First-principles data

Be1 Cd1 Hg4 Te8 Zn2 [Cm] / HSE06 / calculated E_g (direct) 0.775 eV
Al6 As1 P3 Sb2 [P3m1] / evGW@r²SCAN / calculated E_g (direct) 1.695 eV